Simulation summary

According to r²SCAN, an O atom (bonded to 3 In; 2.79 Å from the defect) at interstitial H (charge -1; as H on metal; nearest metals Zn at 1.6 Å, Ga at 2.0 Å, Zn at 3.0 Å, Zn at 3.1 Å and In at 3.2 Å) in a-InGaZnO₄ (low density, 5.53 g/cc) (remark: not checked against measurements; a learned potential made the glass; usually not the lowest form at this charge; without the cell's charged background, about 0.2 eV higher per unit of positive charge; with the core hole its sign may differ) has an initial-state O 1s binding-energy shift (relative to its element's mean in the defect-free film) of -0.43 eV and an initial-state O 1s binding-energy shift (relative to the same atom without the defect) of -0.01 eV.